m-HfO2, Sn–Li defect pair (Sn_{Hf}–Li_{i}), charge state -1 by r2SCAN -> Bader charge of O (mean over 2 atoms 1.9 Å from the defect's centre) -1.37 e, Bader charge of O (one atom 2.2 Å from the defect's centre) -1.33 e, Bader charge of O (one atom 2.4 Å from the defect's centre) -1.32 e, Bader charge of O (one atom 2.6 Å from the defect's centre) -1.34 e, Bader charge of O (one atom 2.8 Å from the defect's centre) -1.30 e, Bader charge of Hf (one atom 2.8 Å from the defect's centre) 2.61 e
inward diffusion of O at the TiN(100) surface, O coverage 1.4 atoms/nm², from the most stable surface site to the most stable subsurface site up to 2.15 Å deep by RPBE on rescaled rev-vdW-DF2 geometries (remark: not checked against measurements) -> overall barrier (without zero-point energy) 3.40 eV
interstitial oxygen beneath the stepped Ru(10-15) surface, 5 O* per cell, areal density 4.9 nm⁻², weakest-binding one moved to its minimum-energy site in the first 2.15 Å under the surface, other O* staying adsorbed by r2SCAN+rVV10 on rescaled rev-vdW-DF2 geometries (remark: the same calculation in rev-vdW-DF2 missed its lab check on pure metals) -> energy relative to O on the surface 2.14 eV
C in Fd-3m, Mg on C's site next to Si on C's site, charge -1, spin 1/2, about Cs symmetry, nucleus: Mg with 9 C at 1.80 to 2.22 Å and 1 Si at 2.22 Å, part of the defect, 1.8 Å from the atom with the most spin by PBEsol on HSE06 geometries -> quadrupole coupling eQVzz/h of ²⁵Mg -16.2 MHz, net spin on the atom (in its Voronoi cell) 0.026 electrons
hydroxylated monoclinic ZrO2(-111), with 4.5 bridging OH per nm², Si atom (in C4H13N2Si; bonded to H and 2 N, and to O of the surface) of the adsorbed product of the step O-H* + SiH(NMe2)3 → O-SiH(NMe2)2* + HNMe2, coverage 0.75 per nm² by PBEsol ΔSCF on r2SCAN+rVV10 geometries (remark: its lab check passed, but had no case like this; the product may have lower forms) -> core-level Si 2p3/2 binding energy (from the vacuum level of the adsorbate-free surface, calibrated to one measured line) 105.92 eV
α-quartz SiO2(0001) with 9.7 geminal OH groups per nm², etch step (*O)2Si(OH)2 + HF(g) + NH3(g) → (*O)SiF(OH)2 + *OH + NH3(g) (HF breaking the Si-O back bond, with NH3 as the proton's relay), 1.44 nm² surface cell by HSE06-D3(BJ)//r2SCAN+rVV10 (remark: not checked against measurements; a proton is already shared or passed in the adsorbed state) -> co-adsorption energy of both molecules before reaction (negative if bound) -1.33 eV
reaction Rh(EtCp)(chd)* → Rh(EtCp)* + chd* on Rh(111) precovered with 5.7 NH per nm², 1.57 nm² cell, chd: 1,3-cyclohexadiene by rev-vdW-DF2 (remark: this method missed its lab check on clean surfaces' barriers; the path may rise further; a lower path may have been missed; only an estimate, as no saddle converged) -> activation barrier from the adsorbed reactant 1.64 eV, energy of the transition state relative to the gas-phase reactant 0.65 eV
amorphous In-Ga-Zn-O (In:Ga:Zn = 1:4:1), In atom (bonded to 6 O; 3.01 Å from the defect) at interstitial H (charge -1; as a hydroxyl; nearest metals Ga at 2.5 Å, Zn at 2.7 Å, In at 2.7 Å, Ga at 3.0 Å and In at 3.0 Å) by LAK on r2SCAN geometries (remark: such values missed their lab check, which had only other elements; a learned potential made the glass; it may ionize in a larger cell; metals trap two of the electrons, and in HSE06 such forms are almost never as stable as charge +1; includes a lasting rearrangement of the glass) -> quadrupole coupling C_Q of ¹¹⁵In 241 MHz
CH2CHC* → CHCHC* + H* on Al/Cu-terminated θ-CuAl2(101) by harmonic transition-state theory on rev-vdW-DF2 (remark: this method missed its lab check on barriers; the surface itself rearranges) -> log10 of the forward rate constant in s⁻¹ (200 °C) 2.6, log10 of the forward rate constant in s⁻¹ (300 °C) 4.5, log10 of the forward rate constant in s⁻¹ (400 °C) 5.8, log10 of the backward rate constant in s⁻¹ (300 °C, per site at unit coverages) 4.4
Ir(111) with 0.25 ML of O in fcc hollows, (2×2), band of the bend of CH bonded to two C and Pt (mixed with the rock of CH3 bonded to Pt; the 6th highest in wavenumber of 6 such; 3 modes per cell) at the reacting site after the step Pt(MeCp)Me3 → C9H15Pt* + H* (Pt(MeCp)Me3 dissociates at a C-H bond of the ring's methyl), cell area 1.0 nm² by rev-vdW-DF2 (remark: such values missed their lab check in r2SCAN+rVV10; the product may have lower forms) -> harmonic wavenumber (intensity-weighted mean) 813 cm-1
Ga dangling bond (backed by three N) after H addition, near the SiO2/GaN(1-100) interface, 0.7 Å from interface 2 on the GaN side by HISS (remark: one site in one model; a lower structure may be missing; not checked against measurements) -> passivation reaction energy (negative if exothermic) exchanging atoms with H2 molecules (Fermi level at mid-gap of GaN) 0.16 eV
3C-SiC, I incorporated on the C sublattice, charge state +1 by HSE06 (remark: from a small supercell, whose images affect the defect strongly) -> distance from I to Si (the 4 nearest Si) 2.43 Å, stretching force constant between I and Si (the 4 nearest Si) 8.4 eV/Å²
bimolecular gas-phase exchange In(C2H5)2Cl + Zn(C2H5)2 → In(C2H5)3 + Zn(C2H5)Cl by ωB97X-D3(BJ) -> In-C distance (new bond in the first product) 2.16 Å, In-C Mayer bond order (new bond in the first product) 0.98, Hirshfeld charge on the In in the first product 0.57 e, Zn-Cl distance (new bond in the second product) 2.11 Å, Zn-Cl Mayer bond order (new bond in the second product) 1.02, Hirshfeld charge on the Zn in the second product 0.50 e
rutile GeO2, vanadium incorporated on the Ge sublattice, charge +1, atom: Ge with 6 O at 1.86 to 1.92 Å, 2.9 Å from the defect by PBEsol ΔSCF on r2SCAN geometries (remark: such values missed their lab check; less sure, as charge may have moved towards the hole) -> core-level Ge 2p binding-energy shift (relative to the perfect crystal) 0.38 eV
amorphous In-Zn oxide (In:Zn = 1:5), O atom (bonded to 4 Zn; 3.90 Å from the defect) at interstitial H (charge +1; as a hydroxyl; nearest metals Zn at 2.3 Å, Zn at 2.4 Å, Zn at 2.5 Å, Zn at 2.5 Å and Zn at 2.8 Å) by r2SCAN (remark: such values missed their lab check; a learned potential made the glass) -> quadrupole coupling C_Q of ¹⁷O -2.16 MHz, field-gradient asymmetry η 0.80
Hf(NEtMe)4 adsorbed on bare bixbyite In2O3(111), molecularly adsorbed at 0.56 per nm² by RPBE-D3//r2SCAN+rVV10 (remark: not checked against measurements) -> adsorption energy (negative if bound) -2.27 eV
amorphous In-Ga-Zn-O (In:Ga:Zn = 4:1:1), O atom (bonded to 2 In, 1 Ga and 1 Zn at 1.86 to 2.39 Å), no defects, quench #7 by r2SCAN with semicore states (remark: such values missed their lab check; a learned potential made the glass) -> quadrupole coupling C_Q of ¹⁷O 3.52 MHz
cubic TaN in Fm-3m, #225, unsupported (100) film with a thickness of 0.66 nm, made, at 300 K, for charge transport in the [001] direction in a slab of 3 atomic planes by PBEsol + non-self-consistent spin-orbit coupling on rescaled r2SCAN geometries (remark: not checked against measurements) -> ballistic conductance per width 12.2 G₀/nm, ballistic conductance per cross-sectional area 1.44 ×10¹⁵ S/m², ratio to the bulk's ballistic conductance per area 1.02, ratio to the bulk's conductivity (at the same constant relaxation time) 0.631
Ta2Si in I4/mcm, free-standing 0.63 nm diameter [100] nanowire, 12 atoms per repeat, as Ta8Si4 by r2SCAN -> share of the bulk's bonds lost in the ideal cut (bonds of up to 3.16 Å) 42 %, share of undercoordinated atoms in the ideal cut 92 %
the reactant complex of the gas-phase ligand exchange NbHF4 + BH3 → NbH2F3 + BH2F, singlet by r2SCAN-D4//ωB97X-D3(BJ) (remark: not checked against measurements) -> enthalpy at 298 K relative to the separated reactants -132.7 kJ/mol
clean Mo(110), band of the symmetric C-H stretch of CH2 bonded to C and three Mo (one mode per cell) at the reacting site before the step Et* → CH2=CH2* + H* (earlier: Et is adsorbed alone), cell area 1.1 nm² by r2SCAN+rVV10 (remark: not checked against measurements) -> infrared intensity (per cell, field normal to the surface) 0.0 km/mol
SiH3CH3_ad → CH3_ad + SiH3_ad on Ta-precovered TaSi2(10-12) (Si-term., 17.7 Ta_ad/nm²), surface cell area 1.53 nm² by rev-vdW-DF2 (remark: the layer has a lower arrangement that the search missed; the barrier may be too high, as the path starts above the reactants' lowest state) -> C-Si distance in the transition state (breaking bond) 2.52 Å, magnitude of the transition state's imaginary frequency (rigid slab) 194 cm-1, net Bader charge on the adsorbate in the transition state -1.25 e, zero-point correction to the forward barrier -0.06 eV
cubic GaP, Cd–Mg defect pair (Cd_{Ga}–Mg_{Ga}), charge -1, spin 1/2, about Cs symmetry, nucleus: Ga with 4 P at 2.30 to 2.37 Å, 2.3 Å from the atom with the most spin, mean of 2 alike by DD-PBE0 on HSE06 geometries (remark: the isotropic part lacks core polarization) -> isotropic ⁶⁹Ga hyperfine coupling a -35.8 MHz, axial ⁶⁹Ga hyperfine coupling b (A∥ = a + 2b) -1.06 MHz
bare In0.5Ga0.5As(110), surface In atom (bonded to 3 As, and to F of the adsorbate; 0.4 Å below the adsorbate-free surface's top heavy atom) beside reacted NF3 (split into F2N (on As) and F (on Ga and In)), coverage 0.69 per nm² by PBEsol ΔSCF on r2SCAN+rVV10 geometries (remark: its lab check passed, but had no case like this; the alloy is an ordered stand-in; its calibration, in a metal, may not carry over; other products may be lower) -> core-level In 3d5/2 binding energy (from the vacuum level of the adsorbate-free surface, calibrated to one measured line) 449.21 eV
amorphous ternary oxide containing indium and zinc in a mole ratio of 5 to 1, In atom (bonded to 6 O; to 7 O without the defect; 3.69 Å from the defect) at an O vacancy holding one H (charge +1; as H on metal; the missing O was bonded to 1 In and 2 Zn; nearest metals Zn at 1.8 Å, Zn at 1.9 Å, In at 2.0 Å, In at 3.2 Å and In at 3.7 Å) by r2SCAN (remark: not checked against measurements; a learned potential made the glass; without the cell's charged background, about 0.2 eV higher per unit of positive charge; with the core hole its sign may differ) -> initial-state In 1s binding-energy shift (relative to its element's mean in the defect-free film) 0.18 eV, initial-state In 1s binding-energy shift (relative to the same atom without the defect) -0.07 eV
cubic Y2O3, Ge–Ge defect pair (Ge_{Y}–Ge_{Y}), charge -1, spin 1/2, on the Y site with 6 O at a mean 2.28 Å and the Y site with 6 O at a mean 2.28 Å, about C1 symmetry, nucleus: O with 3 Y at 2.17 to 2.21 Å, 2.75 Å from the atom with the most spin by r2SCAN on HSE06 geometries (remark: this charge is never the stable one) -> quadrupole coupling eQVzz/h of ¹⁷O 0.99 MHz, net spin on the atom (in its Voronoi cell) 0.034 electrons
wurtzite GaN in P63mc, As on N's site next to interstitial H, charge 0, spin 1/2, about Cs symmetry, nucleus: Ga with 1 H at 1.82 Å and 3 N at 1.96 to 1.97 Å, with the most spin by PBEsol on HSE06 geometries (remark: this charge is never the stable one) -> quadrupole coupling eQVzz/h of ⁶⁹Ga 26.2 MHz, net spin on the atom (in its Voronoi cell) 0.200 electrons
LaAlO3 in the amorphous state, reaction Al-O + NH3 → Al-NH2 + H-O of one molecule with one Al-O bond, attack at Al with 4 O nearest neighbors, breaking a typical 1.79 Å bond to O, which has 2 Al and 1 La neighbors and bond angles of 93° and 126° with that bond by PBE0-D3(BJ) on r2SCAN+rVV10 geometries (remark: a learned potential made the glass; the attacked bond doesn't fully break) -> calculated gap of the cell at Γ (at the transition state) 5.94 eV, calculated gap of the cell at Γ (in the product) 5.89 eV
gaseous Rh(NO), name: nitrosylrhodium by binary-encounter-Bethe (BEB) theory on G0W0 levels//ωB97X-D3(BJ) (remark: not checked against measurements) -> electron-impact ionization rate coefficient (Maxwellian electrons, kT = 2 eV) 9.9e-16 m³/s, electron-impact ionization rate coefficient (Maxwellian electrons, kT = 3 eV) 5.4e-15 m³/s, electron-impact ionization rate coefficient (Maxwellian electrons, kT = 5 eV) 2.4e-14 m³/s, electron-impact ionization rate coefficient (Maxwellian electrons, kT = 10 eV) 9.5e-14 m³/s
amorphous In-Ga-Zn-O (In:Ga:Zn = 1:3:6), H atom (neighbours Ga at 1.59 Å (which has 3 O), Ga at 2.09 Å (3 O); nearest O at 2.56 and 2.56 Å) at an O vacancy holding one H (charge 0; as H on metal; the missing O was bonded to 2 Ga and 2 Zn; nearest metals Ga at 1.8 Å, Ga at 2.1 Å, Zn at 2.5 Å, Zn at 2.9 Å and Zn at 2.9 Å) by LAK on r2SCAN geometries (remark: a learned potential made the glass; this form is never the stable one in HSE06) -> net s spin on the atom (in its PAW sphere) 0.006 electrons
diffusion of the pair of substitutional Cl and a vacancy on Ru sites along the Σ5 (210)[001] symmetric tilt grain boundary in CsCl-type RuAl by PBEsol (remark: not checked against measurements; may depend on the cell's width) -> migration barrier (along [001]) 1.90 eV, migration barrier in the easiest direction minus the bulk's -0.46 eV, migration barrier in the easiest direction minus the bulk's, plus the segregation energy -2.28 eV
the second intermediate in the aqueous cleavage of the Si-O bond of SiF3-OSiH3 (a cluster model of SiO2) by HF, 4 further explicit waters, etchant at 1 mol/L, associative path; at this point: adduct by B3LYP-D4/C-PCM -> Si-O distance (bond to the leaving group) 1.758 Å